Calculated properties

amorphous form of InGaZnO4, Zn atom (bonded to 4 O; 2.86 Å from the defect) at interstitial H (charge -1; as a hydroxyl; nearest metals Zn at 2.4 Å, Ga at 2.5 Å, Ga at 2.7 Å, Zn at 2.9 Å and Zn at 2.9 Å) by HSE06 on r2SCAN geometries (remark: such values missed their lab check; a learned potential made the glass; it may ionize in a larger cell; metals trap two of the electrons, and in HSE06 such forms are almost never as stable as charge +1) → ⁶⁷Zn quadrupole coupling C_Q (eQV_zz/h) -19.9 MHz